{"compound": "galena (PbS)", "space_group": "Fm-3m", "system": "Y on Pb's site", "method": "DD-RSH-CAM", "shortest Y–S bond length, q = +1 [Å]": 2.75, "Y off-site displacement, q = +1 [Å]": 0.01}